glassy In₀.₆₉Sn₀.₁₉Ga₀.₁₂O₁.₅₉₅ was studied in r2SCAN+rVV10 (remark: a learned potential made the glass), where its density ρ equals 6.669 g/cm³, its Young's modulus of elasticity equals 110 GPa, its mean cation coordination number equals 5.58, its average bond length equals 2.115 Å and its per-atom formation energy equals -1.80 eV/atom. Within DFT-r2SCAN, amorphous Fe67B24Si9 (remark: a learned potential made the glass) is found to have a density ρ of 6.922 g/cm³, a ⟨CN⟩ of 11.9, an average bond length of 2.436 Å and a per-atom formation energy of -0.0452 eV/atom. Within r2SCAN+rVV10, glassy Se₄₈Sb₃₅Ge₁₇ (remark: a learned potential made the glass) is found to have a density ρ of 5.134 g/cm³, a Young's modulus of elasticity of 21.3 GPa, a ⟨CN⟩ of 2.80, an average bond length of 2.611 Å and a per-atom formation energy of -0.109 eV/atom. Within r2SCAN+rVV10, amorphous Ge38Te35Se27 (remark: a learned potential made the glass) is found to have a density ρ of 4.984 g/cm³, a Young's modulus of elasticity of 22.1 GPa, a ⟨CN⟩ of 2.74, an average bond length of 2.545 Å and a per-atom formation energy of -0.0484 eV/atom. melt-quenched amorphous Fe₆₈B₁₈W₁₄ was studied in DFT-r2SCAN (remark: a learned potential made the glass), where its density ρ equals 9.687 g/cm³, its ⟨CN⟩ equals 12.3, its average bond length equals 2.528 Å and its per-atom formation energy equals 0.121 eV/atom. Within r2SCAN+rVV10, glassy SiO₂-CaO (39 mol% CaO, balance SiO₂) (remark: a learned potential made the glass) is found to have a density ρ of 2.724 g/cm³, a Young's modulus of elasticity of 69.5 GPa, a mean cation coordination number of 4.83, an average bond length of 2.004 Å and a per-atom formation energy of -3.15 eV/atom. glassy Te₄₆Ge₂₉Se₂₅ was studied in r2SCAN+rVV10 (remark: a learned potential made the glass), where its density ρ equals 4.975 g/cm³, its Young's modulus of elasticity equals 18.7 GPa, its ⟨CN⟩ equals 2.61, its average bond length equals 2.561 Å and its per-atom formation energy equals -0.0350 eV/atom. glassy SrO-doped SiO₂ (9 mol% SrO) was studied in r2SCAN+rVV10 (remark: a learned potential made the glass), where its density ρ equals 2.485 g/cm³, its Young's modulus of elasticity equals 65.7 GPa, its mean cation coordination number equals 4.19, its average bond length equals 1.750 Å and its per-atom formation energy equals -3.00 eV/atom.